Calculated properties

When a surface Si atom (bonded to Si and 2 Ge, and to C of the adsorbate; 2.0 Å below the adsorbate-free surface's top heavy atom) beside reacted MgCp2 (turned into C10H10ClMg (with Cl from the slab, on Cl and Si)) on Cl/Si0.5Ge0.5(100)-(2×1) with two Cl per dimer, one on each atom (at a coverage of 0.82/nm²) is calculated with r2SCAN+rVV10 (remark: one random arrangement of the alloy; other products may be lower), the bond distance R(Si–Si) is 2.37 Å, the shortest Si-Ge bond distance is 2.40 Å, the longest Si-Ge bond distance is 2.49 Å and the bond length between surface Si and adsorbate C is 1.84 Å.

We ran r2SCAN+rVV10 on a surface Si atom (bonded to Si and 4 Ti, and to 2 C and Co of the adsorbate; level with the adsorbate-free surface's top heavy atom) beside intact adsorbed dicobalt hexacarbonyl tert-butylacetylene on bare (001) surface of C54-TiSi2 (at a coverage of 0.64/nm²) (remark: the thin slab distorts; the surface is metastable, as it has a lower form; partly dissociated, with a bond stretched by over 18%) and found that its bond distance R(Si–Si) is 2.54 Å, its shortest Si-Ti bond distance is 2.58 Å, its longest Si-Ti bond distance is 2.96 Å, its minimum Si–C bond distance to the adsorbed species is 2.01 Å, its length of the longest silicon–carbon bond to the adsorbed species is 2.14 Å and its bond length between surface Si and adsorbate Co is 2.36 Å.